DFT results

Formula & Method & Remark & ΔE(terrace → step foot) [eV] \\
\hline
one Al adatom at the A step of Cu(111), the step with a square microfacet & r2SCAN+rVV10 & - & -0.845 \\
a single Ru adatom at a B step (with a triangular microfacet), with In in every third site of its edge, of Ru(0001) & r2SCAN+rVV10 & the adatom is metastable, as it's lower once it enters or rearranges the surface; the program warned about an electronic state; functionals disagree on its spin; the slab's magnetism may be an artefact; the added element's arrangement is assumed & -0.611 \\